DFT results

We ran GGA-PBEsol on SnZnCdO4 in Imma, No. 74 (uniaxially strained by -4.5% along [100]) and found that its computed smallest direct gap is 0.461 eV.